First-principles data

Within DD-RSH-CAM, Sn on Te's site in Mg3CdTe4 (space group P-43m) (an ordered alloy) (remark: spin-orbit coupling matters here, and is left out) is found to have a transition level above valence band (+4/+2) of 0.76 eV, a transition level below conduction band (+4/+2) of 2.60 eV, a transition level above valence band (+2/0) of 1.30 eV, a transition level below conduction band (+2/0) of 2.05 eV, a transition level above valence band (0/-1) of 2.03 eV and a transition level below conduction band (0/-1) of 1.32 eV.
Within DD-RSH-CAM, a Pd dopant on an As site (Pd_As) in monoclinic As2Se3 (space group C2/m, No. 12) (Wyckoff letter i, multiplicity 4, bonded to 3 Se, mean bond length 2.47 Å) (remark: less sure for a partly filled d or f shell; this method missed its lab check) is found to have a transition level above valence band (+1/-1) of 0.39 eV, a transition level below conduction band (+1/-1) of 0.55 eV, a transition level above valence band (-1/-2) of 0.48 eV and a transition level below conduction band (-1/-2) of 0.45 eV.